PET-MAD-S 1.6+D3(BJ) (machine-learned potential) predicts that hexagonal SrBa₃H₆N₂Se₁₂ (P6̄, #174) (remark: doubtful: the cell and its end members may not have kept one structure) has an energy of mixing from Ba2H3NSe6 and Sr2H3NSe6 in the P-62m structure of 1.853 meV/atom.